V_Se^0 (site 2 of 3) in La8P3Se5 (R-3m, No. 166) (simulation box of 32 atoms) was studied in rMS-RPBEl, where its density of states within about 0.4 eV of the Fermi energy equals 0.478 states/eV per atom.

Pt5IrLa8 (I-4, No. 82) was studied in PET-OMAD-S (machine-learned potential), where its formation energy equals -1.02 eV/atom.

HfCo6Ga5 (Cmmm) was studied in HSE06, where its theoretical band gap Eg equals 0.00 eV.

Cu2BaP2 (I4/mmm, No. 139) was studied in r2SCAN+SOC (remark: doubtful: it includes the strain energy of another functional's geometry), where its formation energy equals -0.64 eV/atom.

CuSnBi (F-43m) was studied in MS-PBEl, where its average volume per atom equals 24.0 Å³/atom.

V_Zn^0 (site 1 of 2) in Zn2Ir4TiHf (P4/mmm, No. 123) (simulation box of 32 atoms) was studied in HSE06, where its density of states within about 0.4 eV of the Fermi energy equals 0.196 states/eV per atom.

Tl3Sr (Pm-3m, No. 221) was studied in r2SCAN, where its density of states within about 0.2 eV of the Fermi energy equals 0.592 states/eV per atom and its ⟨vF⟩ equals 8.705 10⁵ m/s.

Nb_V in magnesium orthovanadate (Cmce, No. 64) (sublattice concentration 1/4) was studied in HSE06, where its theoretical widest gap in the density of states around EF equals 5.022 eV and its theoretical occupied-unoccupied gap equals 5.022 eV. In experiments on undoped Mg3V2O8 (Cmce), the optical gap is 3.85 eV (fundamental absorption boundary, optical absorption).

A (11-20)-oriented surface of AlInAsSb (P3m1, No. 156) (film thickness 4.3 Å) was studied in HISS+SOC, where its theoretical band gap Eg equals 2.32 eV.

Within r2SCAN, V_P^0 in Ga7P2As5 (I-4m2, No. 119) (simulation box of 28 atoms) is found to have a theoretical occupied-unoccupied gap of 0.000 eV.

MgZn2Te3 (Cmc21) was studied in HSE06, where its cell length a equals 4.405 Å, its unit-cell parameter b equals 7.235 Å and its cell length c equals 11.73 Å.

TiTaMo4 (Cmmm) was studied in r2SCAN, where its average volume per atom equals 16.0 Å³/atom.

Within HSE06, a (11-20)-oriented surface of Cd3MgSTe3 (P3m1, No. 156) (film thickness 11.1 Å) is found to have an electron affinity χ of 3.47 eV.

Within HSE06+D3(BJ), Sb2S2Te (R3m, No. 160) is found to have a theoretical minimum direct band gap of 1.032 eV.

Within HSE06, the (110) surface of HfTiNbPd (P4mm) (11.5 Å film) is found to have a work function Φ of 4.13 eV.

Within SevenNet-0 (machine-learned potential), V_Cu^0 (site 1 of 2) in Cu4Pt7 (P-1, No. 2) (in the copper-rich limit, using a cell of 33 atoms) is found to have a ΔEf of 1.13 eV.

Al3Co2Rh (P4/mmm, No. 123) was studied in HSE06, where its density of states within about 0.4 eV of the Fermi energy equals 0.255 states/eV per atom, its spin polarization ratio near the Fermi energy equals 16.94 % and its highest spin magnetic moment among all atomic sites equals 0.892 μ_B.

Within r2SCAN, Ni5Ir4 (I4/mmm, No. 139) is found to have an average volume per atom of 12.3 Å³/atom.

A (110)-oriented surface of Ag2MgBa3 (P4/mmm, No. 123) (film thickness 5.7 Å) was studied in HSE06, where its density of states within about 0.2 eV of the Fermi energy equals 0.804 states/eV per atom.

The (0001) surface of Rh2Pd (P-3m1) (6.6 Å film) was studied in WC, where its work function Φ equals 5.30 eV.

SnCaRb2 (Cmcm, No. 63) was studied in WC (remark: doubtful: it includes the strain energy of another functional's geometry), where its formation energy equals -0.10 eV/atom.

Within SevenNet-l3i5 (machine-learned potential), Hf_Ta in Mn2TaGe (P4/mmm, No. 123) (sublattice concentration 1/8) (remark: doubtful: it relaxed to a cell whose proportions differ from the given one's by over 8%) is found to have a ΔE_sub of -0.28 eV.

Within HSE06, the (001) surface of Ta2NbO6 (P42/mnm) (13.0 Å film) is found to have a theoretical band gap Eg of 0.00 eV.

Within HISS, V_Ir^0 in Ir4LaB4 (P4_2/n, No. 86) (simulation box of 36 atoms) is found to have a density of states within about 0.4 eV of the Fermi energy of 0.228 states/eV per atom.